Computed values

Mo3Se4 [R-3] was studied in GGA-PBEsol, where its computed E_gap equals 0.00 eV. Experiment gives it a band gap of 0 eV (Chevrel phase, a metal, no gap).

Ag2 Ca1 Pb1 S1 Se3 [P1] was studied in GGA-PBEsol, where its DOS within ~0.2 eV of EF equals 0.483 states/eV per atom.

perovskite CsCaH3 [Pm-3m] was studied in LAK, where its enthalpy of formation equals -0.54 eV atom⁻¹.

PdAgGa2 [P4/mmm] was studied in HSE06, where its computed E_gap equals 0.00 eV.